Compound & Symmetry & Case & Theory & Net moment [μB/atom] \\
\hline
CoNiCu2 & Pmmm & - & DFT-r2SCAN & 0.61 \\
CsCl-type CoSi & Pm-3m & (110) surface, 11.7 Å film & DFT-PBEsol & 0.21 \\